DFT results

cobalt in Fm-3m, kink on the close-packed B-type step (triangular microfacet) on the (111) surface, for the cobalt atom having 8 neighbors in a 2.94 Å radius, on the unreconstructed high-index (13 15 7) face with one kink every 8.6 Å and 7.1 Å wide terraces by DFT (PBEsol) → outward displacement from the bulk site (normal to the vicinal surface) -0.08 Å, mean change in its bond lengths from the bulk -1.4 %, centre of its occupied d states (relative to the Fermi level) -2.04 eV, atomic magnetic moment 1.75 μB
amorphous In-Zn oxide (In:Zn = 1:5), O atom (bonded to 2 In and 2 Zn at 1.94 to 2.19 Å), defect-free, quenched sample 3 by r²SCAN with semicore states (remark: such values missed their lab check; a learned potential made the glass) → quadrupole coupling C_Q of ¹⁷O 2.18 MHz
a-SiO2 with a free-OH surface coverage of 1.4 groups/nm², etch step (*O)SiF3 + H2O(g) → *OH + SiF3(OH)(g) (H2O breaking the last Si-O back bond; once the site has reacted with 2 HF), Si site with initial Si-F bond lengths of 1.56, 1.57 and 1.58 Å and Si-O of 1.59 Å, cleavage of the 1.59 Å bond, 1.45 nm² surface cell by transition-state theory on rev-vdW-DF2//r²SCAN+rVV10 (remark: r2SCAN+rVV10 missed its lab check on barriers; a higher saddle may lie on the way; one patch of a glass that a learned potential made; one site of one small amorphous model; the surface is metastable, as it has a lower form) → log10 of the rate of crossing the barrier in s⁻¹ (from the gas at 1 Torr, per free site, 25 °C) -5.2, log10 of the rate of crossing the barrier in s⁻¹ (from the gas at 1 Torr, per free site, 250 °C) -2.4, log10 of the rate of crossing the barrier in s⁻¹ (from the gas at 1 Torr, per free site, 600 °C) -0.8, log10 of the rate constant of crossing the barrier in s⁻¹ (from the adsorbed state, 25 °C) -2.8, log10 of the rate constant of crossing the barrier in s⁻¹ (from the adsorbed state, 250 °C) 3.4, log10 of the rate constant of crossing the barrier in s⁻¹ (from the adsorbed state, 600 °C) 6.6
Si-O scission in Si(CF3)(OH)2-OSiH3 by H3O⁺-mediated hydrolysis in water, modelling a low-k film or a silane-derived monolayer, plus 3 explicit H2O, etchant conc. 1 M, proceeding associatively on a path other than the lowest found by LC-ωPBE-D3(BJ)/SMD//B3LYP-D4 (remark: this method missed its lab check; probably too high, as the hydronium must stay beside the bond) → Gibbs energy barrier at 25 °C (largest rise from the reactants or any minimum reached first) 87.6 kJ/mol
cubic yttrium oxide, Cu_Y defect, charge +2, spin 1, on the Y site with 6 O at a mean 2.28 Å, about C1 symmetry, nucleus: O with 1 Cu at 1.89 Å and 3 Y at 2.35 to 2.77 Å, 3.0 Å from the atom with the most spin by hybrid DFT (HSE06) (remark: a lower, rearranged state exists) → isotropic ¹⁷O hyperfine coupling a -2.50 MHz, axial ¹⁷O hyperfine coupling b (A∥ = a + 2b) -3.27 MHz, quadrupole coupling eQVzz/h of ¹⁷O -8.02 MHz, field-gradient asymmetry η 0.18, net spin on the atom (in its Voronoi cell) 0.036 electrons, net s spin on the atom (in its PAW sphere) 0.001 electrons
amorphous oxide with a metal composition of In:Ga:Zn = 3:2:1, Ga atom (bonded to 5 O; 3.99 Å from the defect) at interstitial H (charge -1; as a hydroxyl; nearest metals Ga at 2.5 Å, In at 2.7 Å, In at 2.9 Å, In at 2.9 Å and In at 3.0 Å) by LAK on r²SCAN geometries (remark: such values missed their lab check; a learned potential made the glass; it may ionize in a larger cell; metals trap two of the electrons, and in HSE06 such forms are almost never as stable as charge +1; includes a lasting rearrangement of the glass) → quadrupole coupling C_Q of ⁷¹Ga 17.8 MHz
hydroxylated m-HfO2(-111) slab with 2.3 singly coordinated and 2.3 bridge-bonded OH groups per nm² of surface, Ti atom (bonded to 4 F, and to 2 O of the surface) of intact adsorbed TiF4, θ = 0.76 nm⁻² by HSE06 ΔSCF on r²SCAN+rVV10 geometries (remark: its lab check passed, but had no case like this; its calibration, in a metal, may not carry over; less sure, as electrons probably drifted into a level that the hole pulls down; less sure for a transition metal in a compound) → core-level Ti 2p3/2 binding energy (from the vacuum level of the adsorbate-free surface, calibrated to one measured line) 464.66 eV
h-BN in P63/mmc, B on N's site next to N on B's site, at the measured lattice, charge -1, spin 1/2, about C1 symmetry, nucleus: B with 2 N at 1.44 to 1.49 Å and 1 B at 1.60 Å, with the most spin by DD-PBE0 on HSE06 geometries (remark: this charge is never the stable one) → isotropic ¹¹B hyperfine coupling a 1.46 MHz, axial ¹¹B hyperfine coupling b (A∥ = a + 2b) 19.6 MHz, quadrupole coupling eQVzz/h of ¹¹B 2.73 MHz, net spin on the atom (in its Voronoi cell) 0.298 electrons
Rh_6 on bare La2O3(0001) (hexagonal phase), unreacted adsorbed state by DFT (PBEsol) (remark: the same calculation in r2SCAN+rVV10 missed its lab check) → energy of the heaped or upright form less the flat-lying form -1.35 eV
rhodium aluminide in Pm-3m, Zn_Al defect by DFT (r2SCAN) (remark: not checked against measurements) → solution energy (against bulk Zn and bulk Al) 0.84 eV
γ-polytype InSe (R3m) where As occupies 6.25% of the Se sites, dopant density 1.1 × 10²¹ cm⁻³, bulk layered crystal, periodic array of neutral dopants, site beside 3 In (in its layer's lower half, along z), at the undoped r2SCAN+rVV10 lattice, a competing form, moved to the site beside 3 In (in its layer's upper half, along z), site symmetry 3m by r²SCAN+rVV10 (remark: not checked against measurements) → energy relative to the preferred form with site symmetry 3m 0.00 eV, mean nearest-neighbor distance of As 2.583 Å, displacement of As from the lattice site 0.09 Å
silicon-I, Ga_Si-In_Si associate, μ_tot(q = -1) = 1 μB, μ_tot(q = -2) = 0 μB by DD-r²SCAN (remark: the pair isn't bound at some charges; such values missed their lab check) → vertical photoionization energy (electron release from charge -2) 0.23 eV, vertical emission energy if radiative (hole capture at charge -2) 0.91 eV